DFT results

With GGA-PBE, we obtain for HfC (hafnium carbide) [Fm-3m, #225] (on the lattice of NbC) an electronic density of states near the Fermi level (within about 0.2 eV) of 0.137 states/eV per atom, an arithmetic mean of the Voigt and Reuss shear moduli of 234.5 GPa, an isotropic Young's modulus in the Voigt–Reuss–Hill (VRH) scheme of 578.8 GPa, an elastic tensor component C12 of 151.1 GPa and an elastic tensor component C44 of 191.2 GPa. As measured, unstrained HfC (B1 NaCl, Fm-3m) has a C12 of 114 GPa (298 K) and a C44 of 180 GPa (298 K). As measured, unstrained HfC (rock salt, Fm-3m) has a shear modulus of 179 GPa and a Young's modulus of 424 GPa.

Calculations on MoReTe4 [P-6m2, #187] with rev-vdW-DF2 yield an electronic density of states near the Fermi level (within about 0.2 eV) of 0.616 states/eV per atom, a spin polarization ratio near the Fermi energy of 16.41 % and a maximum site-projected spin moment of 0.374 Bohr magnetons.

With rev-vdW-DF2, we obtain for TiTaSi2 [P-6m2, #187] (+2.25% shear strain between [11-20] and [0001]) an electronic density of states near the Fermi level (within about 0.2 eV) of 0.447 states/eV per atom, an average electron speed at the Fermi level of 6.220 10⁵ m/s, an E_strained − E_unstrained of 2.824 meV atom⁻¹ and a shearing stress (τ) of 2.588 GPa.

Calculations on Pb5C4Ge [R3m] (at 1 GPa) with r²SCAN yield an electronic density of states near the Fermi level (within about 0.2 eV) of 0.180 states/eV per atom.

Calculations on CuHf [Pm-3m, #221] with GGA-PBEsol (remark: doubtful) yield an electronic density of states near the Fermi level (within about 0.2 eV) of 1.282 states/eV per atom.

With GGA-PBE, we obtain for ordered Zr0.4Ti0.6N [C2/m, #12] an electronic density of states near the Fermi level (within about 0.2 eV) of 0.423 states/eV per atom.

Calculations on PbGe2SnTe5 [P3m1, #156] (+3% biaxial strain in the (0001) plane) with GGA-PBE yield an electronic density of states near the Fermi level (within about 0.2 eV) of 0.479 states/eV per atom.

Calculations on Zr2TaNbSi4 [P2/m, #10] (+1% biaxial strain in the (100) plane) with r²SCAN yield an electronic density of states near the Fermi level (within about 0.2 eV) of 0.559 states/eV per atom, an E_strained − E_unstrained of 1.613 meV atom⁻¹ and a mean in-plane normal stress in the tension-positive convention of 1.365 GPa.

With TPSS, we obtain for Mn2CoNi [P4/mmm, #123] an electronic density of states near the Fermi level (within about 0.2 eV) of 0.708 states/eV per atom, an average electron speed at the Fermi level of 2.592 10⁵ m/s, a spin polarization ratio near the Fermi energy of 54.91 % and a maximum site-projected spin moment of 3.253 Bohr magnetons.

Calculations on SnNb3Ge4 [Pmm2] with GGA-PBEsol yield an electronic density of states near the Fermi level (within about 0.2 eV) of 0.600 states/eV per atom.

Calculations on Ge7C [P3m1, #156] with SCAN yield an electronic density of states near the Fermi level (within about 0.2 eV) of 0.058 states/eV per atom.

Calculations on Hf2TiSe4Te2 [P3m1, #156] (+2.4% biaxial strain in the (0001) plane, other dimensions held) with PBE+D3(BJ) (remark: doubtful) yield an electronic density of states near the Fermi level (within about 0.2 eV) of 0.213 states/eV per atom.

With r²SCAN, we obtain for NiSi2 (nickel disilicide) [Fm-3m, #225] an electronic density of states near the Fermi level (within about 0.2 eV) of 0.272 states/eV per atom and an average electron speed at the Fermi level of 7.218 10⁵ m/s.

With r²SCAN, we obtain for Ag5AsBr2 [R-3m, #166] (at 1.5 GPa) an electronic density of states near the Fermi level (within about 0.2 eV) of 0.181 states/eV per atom.

With LDA, we obtain for PtNiGeSi [P21, #4] an electronic density of states near the Fermi level (within about 0.2 eV) of 0.384 states/eV per atom.

Calculations on Pt2ZnSn [F-43m, #216] (at 16 GPa) with r²SCAN yield an electronic density of states near the Fermi level (within about 0.2 eV) of 0.351 states/eV per atom and an average electron speed at the Fermi level of 9.514 10⁵ m/s.

Calculations on TiMoNb3Ru5 [Pm, #6] with PW91 yield an electronic density of states near the Fermi level (within about 0.2 eV) of 0.678 states/eV per atom.

With GGA-PBEsol, we obtain for BaNi2As2 [C2/m, #12] (+2.4% biaxial strain in the (001) plane, other dimensions held) an electronic density of states near the Fermi level (within about 0.2 eV) of 0.703 states/eV per atom, an E_strained − E_unstrained of 10.88 meV atom⁻¹ and a mean in-plane normal stress in the tension-positive convention of 3.656 GPa.

Calculations on TiTaAl4 [Amm2, #38] with PW91 yield an electronic density of states near the Fermi level (within about 0.2 eV) of 0.576 states/eV per atom.

Calculations on ε-Fe2N-type ditungsten carbide (-2.25% biaxial strain in the (0001) plane) with rSCAN yield an electronic density of states near the Fermi level (within about 0.2 eV) of 0.572 states/eV per atom, an E_strained − E_unstrained of 20.07 meV atom⁻¹ and a mean in-plane normal stress in the tension-positive convention of -11.00 GPa.

Calculations on rock-salt lanthanum monotelluride with GGA-PBE yield an electronic density of states near the Fermi level (within about 0.2 eV) of 0.722 states/eV per atom, an average electron speed at the Fermi level of 6.209 10⁵ m/s, an intraband plasma frequency ω_p (isotropic average) of 4.811 eV and a bulk resistivity × MFP, directional mean of 14.09 10⁻¹⁶ Ω m².

With PBE+D3(BJ), we obtain for ordered Cd0.5Hg0.5Te [P-6m2, #187] (started as P-6m2) (remark: doubtful: it relaxed to a cell whose proportions differ from the given one's by over 8%) an electronic density of states near the Fermi level (within about 0.2 eV) of 0.258 states/eV per atom and an average electron speed at the Fermi level of 3.580 10⁵ m/s.

With GGA-PBEsol, we obtain for Mn2GaB2 [Cmmm, #65] an electronic density of states near the Fermi level (within about 0.2 eV) of 0.608 states/eV per atom, a spin polarization ratio near the Fermi energy of 29.97 % and a maximum site-projected spin moment of 0.394 Bohr magnetons.

With WC, we obtain for CsB3C5 [Amm2, #38] an electronic density of states near the Fermi level (within about 0.2 eV) of 0.184 states/eV per atom.